DFT results

## S ingress at the Si-terminated (111) face of NiSi2, θ_S = 2.0 atoms/nm², lowest surface minimum → lowest subsurface minimum ≤ 2.58 Å deep
rev-vdW-DF2 results
remark: not checked against measurements; the saddle leads to a state with a displaced host atom
overall barrier (without zero-point energy): 3.86 eV
zero-point correction to the barrier: 0 eV
rate prefactor (300 °C): 2.2e+12 s⁻¹

## amorphous GeSe network, reaction Ge-Ge + HCl → Ge-Cl + H-Ge of one molecule with one Ge-Ge bond, at one 2.52 Å bond picked as typical, with the attacked Ge bonded to 4 Ge, and the leaving Ge to 2 Se and 2 Ge at angles of 85°, 114° and 120° to the bond
r²SCAN+rVV10 results
remark: a learned potential made the glass
calculated gap of the cell at Γ (before the molecule comes): 0.94 eV
calculated gap of the cell at Γ (with the molecule beside it, before it reacts): 0.93 eV
calculated gap of the cell at Γ (at the transition state): 0.71 eV
calculated gap of the cell at Γ (in the product): 0.87 eV

## single Mg adatom at an A step (with a square microfacet) of Pt(111)
RPBE results
energy at the step's foot relative to the terrace: -0.859 eV

## fluorinated anatase TiO2(101), with 5.2 terminal F and 5.2 bridging F per nm², after adsorbing 3.4 HF per nm², periodic surface cell, 1.16 nm² in area
r²SCAN+rVV10 results
remark: a rebuilt layer, which a real surface needn't reach
mean Bader charge before the modification (surface Ti bonded to 1 F of the added atoms): 2.38 e
mean Bader charge after the modification (surface Ti bonded to 1 F of the added atoms): 2.41 e
mean length of the intact back bonds to F, O before the modification (surface Ti bonded to 1 F of the added atoms): 1.944 Å
mean length of the intact back bonds to F, O after the modification (surface Ti bonded to 1 F of the added atoms): 1.921 Å

## 3C-SiC (F-43m) with Ti on 6.25% of the Si sites (3.0×10²¹ cm⁻³), periodic array of neutral dopants, at the undoped r2SCAN lattice, no spin-orbit coupling
HSE06 on r²SCAN geometries results
remark: this method missed its lab check
calculated change in the band gap on doping (between the host-like band edges): 0.221 eV

## single Ne atom on freestanding graphene with one C monovacancy, physically adsorbed
rev-vdW-DF2 on r²SCAN+rVV10 geometries results
net spin moment: 1.87 μB

## reaction RhCl* → Rh* + Cl* on Si-terminated MnP-type RhSi(011) (axes b < a < c) precovered with 7.6 Cl per nm², slab area 1.58 × 10⁻¹⁴ cm² per cell
rev-vdW-DF2 results
remark: this method missed its lab check on clean surfaces' barriers; the surface itself rearranges; the layer rearranges into a higher form than its reference, and a lower one may exist; the barrier may be too high, as the path starts above the reactants' lowest state; no saddle, and the path may rise further
energy of the proposed path's top above the adsorbed reactant: 2.59 eV

## single Pt atom adsorbed at a close-packed step of Rh(100)
RPBE results
energy at the step's foot relative to the terrace: -0.265 eV

## monoclinic HfO2 (No. 14), oxygen-site nitrogen adjacent to hafnium-site magnesium (N_O–Mg_Hf), charge 0, spin 1/2, on the O site with 3 Hf at a mean 2.08 Å, about C1 symmetry, nucleus: Hf with 7 O at 2.05 to 2.25 Å, 3.02 Å from the atom with the most spin
PBEsol on HSE06 geometries results
net spin on the atom (in its Voronoi cell): 0.008 electrons

## adsorbed W monomer on graphene
transition-state theory on rev-vdW-DF2 with r²SCAN+rVV10's prefactor results
remark: the same calculation in r2SCAN+rVV10 missed its lab check on barriers; the saddle is unconfirmed; assumes that the spin changes freely along the path; functionals disagree on its spin; only a scale, as the barrier is under 3 kT
rate per path of hopping in the easiest direction (25 °C): 4.1e+10 s⁻¹
rate per path of hopping in the easiest direction (100 °C): 7.1e+10 s⁻¹
rate per path of hopping in the easiest direction (250 °C): 1.4e+11 s⁻¹
rate per path of hopping in the easiest direction (400 °C): 1.9e+11 s⁻¹

## Cl loss from adsorbed SiHCl3 to give SiHCl2* and Cl* on the Co/Si termination of CoSi(100) after preadsorption of 4.3 PF3/nm², slab area 1.17 × 10⁻¹⁴ cm² per cell
RPBE//rev-vdW-DF2 results
remark: the saddle has no imaginary mode on a rigid slab; an earlier saddle may be higher
reverse activation barrier from the separately adsorbed products: 2.11 eV
energy of the transition state relative to the gas-phase reactant: 2.95 eV

## α-Al2O3, aluminum-site silicon adjacent to oxygen-site carbon (Si_Al–C_O), charge +2, spin 1/2, about C1 symmetry, nucleus: O with 1 Si at 1.78 Å and 3 Al at 1.86 to 2.13 Å, 2.63 Å from the atom with the most spin
HSE06 results
remark: the sign means little, as η is near 1
quadrupole coupling eQVzz/h of ¹⁷O: 3.53 MHz
field-gradient asymmetry η: 0.93

## homogeneous gas-phase protolytic reaction between RhF6 and HCOOH producing Rh(HCOO)F5 and HF
ωB97X-D3(BJ) results
remark: a species has a lower, rearranged form
reaction entropy at 298 K and 1 bar: -3.4 J/(mol K)
zero-point contribution to the reaction enthalpy: -10.7 kJ/mol

## MgO (No. 225), oxygen-site nitrogen adjacent to oxygen-site nitrogen (N_O–N_O), charge +1, spin 1/2, about D2h symmetry, nucleus: Mg with 4 O at 1.95 to 2.20 Å and 2 N at 1.97 Å, 1.97 Å from the atom with the most spin, mean of 2 alike
HSE06 results
remark: this charge is never the stable one; the isotropic part lacks core polarization
isotropic ²⁵Mg hyperfine coupling a: 2.12 MHz
axial ²⁵Mg hyperfine coupling b (A∥ = a + 2b): -0.28 MHz

## sphalerite-type CdTe, cadmium-site vacancy adjacent to cadmium-site sodium (V_Cd–Na_Cd), charge -1, atom: Na with 6 Te at 3.08 to 3.84 Å and 2 Cd at 3.42 Å, part of the defect
r²SCAN ΔSCF results
remark: such values missed their lab check, which had only other elements
core-level Na 1s binding-energy shift (relative to Na on Cd's site at charge -1): 0.96 eV
initial-state part of the Na 1s shift (relative to Na on Cd's site at charge -1): 0.79 eV
final-state (screening) part of the Na 1s shift (relative to Na on Cd's site at charge -1): 0.17 eV

## non-crystalline In–Ga–Zn oxide with [In]:[Ga]:[Zn] = 10:1:1, H atom (neighbours In at 1.84 Å (which has 5 O), In at 2.24 Å (4 O); nearest O at 2.68 and 2.77 Å) at an O vacancy holding one H (charge -1; as H on metal; the missing O was bonded to 3 In; nearest metals In at 1.8 Å, In at 2.2 Å, In at 2.2 Å, In at 2.9 Å and In at 3.6 Å)
HSE06 on r²SCAN geometries results
remark: such values missed their lab check, which had only other elements; a learned potential made the glass; it may ionize in a larger cell; metals trap two of the electrons, and in HSE06 such forms are almost never as stable as charge +1
quadrupole coupling C_Q of ²H: 0.040 MHz
field-gradient asymmetry η: 0.49

## O diffusion along the coincidence interface of Ir(111) with TiN(001), matched at 16:11 surface cells, rotated by 4.3°, TiN strained by 3.6% and 0.3%
PBEsol results
remark: the same calculation in r2SCAN missed its lab check; an idealized interface
energy of the substitutional O above the most stable state of O there: 0.00 eV
energy of the interstitial O above the most stable state of O there: 0.09 eV

## B4 ZnO, zinc-site osmium (Os_Zn), charge +1, spin 3/2, about Cs symmetry, nucleus: O with 3 Zn at 1.95 to 2.07 Å and 1 Os at 1.96 Å, 1.96 Å from the atom with the most spin, mean of 2 alike
r²SCAN on HSE06 geometries results
remark: the ground state is unsure; the sign means little, as η is near 1
quadrupole coupling eQVzz/h of ¹⁷O: -1.62 MHz

## non-crystalline In–Ga–Zn oxide with [In]:[Ga]:[Zn] = 2:1:3, Ga atom (bonded to 4 O at 1.81 to 1.85 Å), sample 4, generated by quenching, no defect introduced
HSE06 on r²SCAN geometries results
remark: such values missed their lab check; a learned potential made the glass
quadrupole coupling C_Q of ⁷¹Ga: 14.1 MHz

## amorphous Ga-Zn mixed oxide with a molar Ga-to-Zn ratio of 5:1, O atom (bonded to 3 Ga; 2.92 Å from the defect) at interstitial H (charge -1; as H on metal; nearest metals Ga at 1.5 Å, Zn at 2.1 Å, Ga at 2.5 Å, Ga at 2.8 Å and Ga at 2.9 Å)
r2SCAN results
remark: such values missed their lab check; a learned potential made the glass; usually not the lowest form at this charge
quadrupole coupling C_Q of ¹⁷O: 5.10 MHz
field-gradient asymmetry η: 0.50

## an O vacancy holding two H in amorphous In-Ga oxide (In:Ga = 1:2)
HSE06 results
remark: a learned potential made the glass; not checked against measurements; only 4 of 8 sites gave a value; a larger cell would probably lower r2SCAN's barrier at some sites
standard deviation over sites of the lowest single-hop barrier (charge 0, from two H on metals to one H on metal and a hydroxyl): 0.23 eV
standard deviation over sites of the lowest single-hop barrier (charge 0, from two H on metals to H2): 0.51 eV

## Al-terminated θ-CuAl2(110) / 3 atomic planes of N-terminated rock-salt TiN(111) / Al-terminated θ-CuAl2(110) junction, bottom/middle/top, surface cell ratio 7:19:7, ε_max = 1.8%, in-plane rotation of close-packed rows between adjacent crystals 10° (lower interface), 10° (upper interface)
LAK + Landauer transport results
remark: the same calculation in r2SCAN missed its lab check on sharp joins of pure metals; an idealized interface; a layer is distorted or partly rebuilt; may not be converged; a lower structure may exist
specific resistance: 16.6 fΩ m²
mean electron reflection probability: 93.6 %
Landauer conductance per area: 0.05653 ×10¹⁵ S/m²

## Cs single atom + V_Se(top) in free-standing InSe monolayer, adsorption geometry, approach from the underside
r²SCAN+rVV10 results
remark: this method missed its lab check
height above the sheet's mid-plane: -5.35 Å

## amorphous Ga-Zn mixed oxide with a molar Ga-to-Zn ratio of 1:2, O atom (bonded to 2 Ga and 1 Zn; 3.85 Å from the defect) at an O vacancy with one H 2.6 Å away (charge -1; as H on metal; the missing O was bonded to 4 Zn; the metals nearest to the vacant site are Zn at 1.5 Å, Zn at 1.6 Å, Zn at 1.8 Å, Zn at 2.1 Å and Zn at 3.5 Å)
r2SCAN results
remark: not checked against measurements; a learned potential made the glass; metals trap two of the electrons, and in HSE06 such forms are almost never as stable as charge +1; without the cell's charged background, about 0.2 eV higher per unit of positive charge; with the core hole its sign may differ
initial-state O 1s binding-energy shift (relative to its element's mean in the defect-free film): -0.03 eV
initial-state O 1s binding-energy shift (relative to the same atom without the defect): 0.00 eV

## F on Sb's site in free-standing monolayer antimonene (buckled honeycomb)
rev-vdW-DF2 results
most stable charge with Fermi level in mid gap: 0.00 e

## Si3H8(ads) → SiH3SiH2SiH2(ads) + H(ads) on Si-terminated IrSi(011), axes b < a < c, at an F precoverage of 5.1 nm⁻², slab area 1.57 × 10⁻¹⁴ cm² per cell
harmonic transition-state theory on optB88-vdW//rev-vdW-DF2 results
remark: the same calculation in rev-vdW-DF2 missed its lab check on clean surfaces' barriers; any barrier to entering the layer is left out
log10 of the reaction probability per collision from the gas (300 °C, if the layer doesn't block it): 0.0

## Si3H8* → SiH3SiH2SiH2* + H* on Cl-precovered, Si-terminated tetragonal MoSi2(112) (8.1 Cl/nm²), slab area 1.24 × 10⁻¹⁴ cm² per cell
RPBE//rev-vdW-DF2 results
remark: the layer has a lower arrangement that the search missed; the surface itself rearranges; the layer rearranges into a higher form than its reference, and a lower one may exist; may include a further rebuilding of the surface
energy of the transition state relative to the gas-phase reactant: 2.55 eV

## Pt2Si (No. 139), substrate-free layer, 0.41 nm thick, parallel to the (112) plane, 2-layer slab
RPBE on rescaled r²SCAN geometries results
remark: this method missed its lab check on elements' work functions
work function: 5.24 eV

## S impurity in a Σ5(001) twist boundary of FCC Ir, substitutional (Ir replaced), solute loading 2.71 atoms per nm²
PBEsol + Landauer transport results
remark: the same calculation in r2SCAN missed its lab check on pure metals' clean boundaries; the solute changed the boundary's structure; may not be converged
specific resistance added to the clean boundary's: 0.177 fΩ m²
specific resistance: 0.778 fΩ m²
mean electron reflection probability: 61.3 %
Landauer conductance per area: 0.7888 ×10¹⁵ S/m²

## sinoite (Si2N2O), silicon-site antimony (Sb_Si), μ_tot(q = 0) = 1 μB, μ_tot(q = -1) = 0 μB
HSE06 results
remark: such barriers missed their lab check, and real ones can be far lower
classical capture barrier from the configuration-coordinate curves (electron capture at charge 0): 0.92 eV
Marcus capture barrier (electron capture at charge 0): 0.78 eV
Marcus capture barrier (hole capture at charge -1): 0.74 eV

## non-polar Pbcn phase of Hf0.5Zr0.5O2 with 6.25% of the cations replaced by Sn, lattice-matched to the polar phase's (111) plane under +2% biaxial strain, own minimum-energy orientation, cation disorder from a single Hf15Zr15Sn2O64 SQS
r²SCAN+rVV10 results
remark: not checked against measurements
shortest edge of the pseudocubic cell: 5.020 Å
middle edge of the pseudocubic cell: 5.187 Å
longest edge of the pseudocubic cell: 5.534 Å

## a single Zn adatom on bare RuAl(110)
transition-state theory on RPBE with rev-vdW-DF2's prefactor results
remark: the same calculation in r2SCAN+rVV10 missed its lab check on barriers
rate per path of hopping in the second easiest direction (25 °C): 1200 s⁻¹
rate per path of hopping in the second easiest direction (100 °C): 85000 s⁻¹
rate per path of hopping in the second easiest direction (250 °C): 1.1e+07 s⁻¹
rate per path of hopping in the second easiest direction (400 °C): 1.7e+08 s⁻¹